DFT results

Q: What does DFT-PBEsol give for hexagonal GdScO3 (gadolinium scandium oxide) [No. 194]?
A: The net moment is 1.40 μB/atom.

Q: What does DFT-PBEsol give for cubic Sr2TiRuO6 (strontium titanium ruthenium oxide) [No. 225]?
A: The net moment is 0.19 μB/atom.

Task: estimate the MS1 result for Zr2Co3NiSi4 [C222].
Answer: net moment 0.11 μB/atom

Task: estimate the SCAN result for tetragonal FeAlGe (iron aluminum germanide) [No. 107].
Answer: net moment 0.33 μB/atom

Q: What does DFT (r2SCAN) give for NpFe2Si2 [I4/mmm] (+4.5% biaxial strain in the (001) plane) (remark: doubtful: the cell isn't fully relaxed)?
A: The net moment is 1.76 μB/atom.

Q: What does DFT (r2SCAN) give for orthorhombic Ru-Co-Ga compound Ru2Co3Ga [No. 65]?
A: The net moment is 0.79 μB/atom.

Q: What does DFT (r2SCAN) give for tetragonal Co-Ni-Al compound Co4NiAl3 [No. 99]?
A: The net moment is 0.67 μB/atom.

Task: estimate the r2SCAN+SOC result for rhombohedral Co-Cu compound CoCu [No. 166] (at p = 10 GPa).
Answer: net moment 0.87 μB/atom

Task: estimate the DFT (LDA) result for tetragonal K3FeO4 (potassium iron oxide) [No. 139].
Answer: net moment 0.60 μB/atom

Q: What does DFT-PBEsol give for cubic BaFe4InO7 (barium iron indium oxide) [No. 216] (remark: not the ground state)?
A: The net moment is 1.31 μB/atom.

Q: What does rMS-RPBEl give for tetragonal V6ON5 [No. 139] (same cell size and shape as Nb6ON5)?
A: The net moment is 0.41 μB/atom.

Task: estimate the MS-B86bl result for FePt3Ni4 [Immm].
Answer: net moment 0.94 μB/atom

Q: What does GAM give for MnIrCoAl [F-43m]?
A: The net moment is 1.15 μB/atom.

Q: What does DFT-PBEsol give for monoclinic Fe-Co compound Fe5Co2 [No. 12] (uniaxial strain ε = -1.5% along [010])?
A: The net moment is 2.26 μB/atom.

Q: What does rev-vdW-DF2 give for monoclinic HfVSe4 (hafnium vanadium selenide) [No. 11] (AFM, alternating (010) planes)?
A: The net moment is 0.00 μB/atom.

Q: What does DFT (r2SCAN) give for Mo4Co3Cu3 [P3m1]?
A: The net moment is 0.43 μB/atom.